DFT results

Within HSE06 + SOC, hole carriers in ordered ZnSe₀.₇₅S₀.₂₅ (P4̄3m, no. 215) is found to have a highest power factor over relaxation time (with a coefficient of at least 100 microvolt per K, 300 K) of 7.1 ×10¹⁰ W/(m K² s) and a highest power factor over relaxation time (with a coefficient of at least 100 microvolt per K, 600 K) of 27 ×10¹⁰ W/(m K² s). N-type conduction in Tm(HCO₂)₃ (R3m, no. 160) was studied in r²SCAN + SOC, where its highest power factor over relaxation time (300 K) equals 9.3 ×10¹⁰ W/(m K² s), its highest power factor over relaxation time (600 K) equals 25 ×10¹⁰ W/(m K² s) and its highest power factor over relaxation time (900 K) equals 42 ×10¹⁰ W/(m K² s).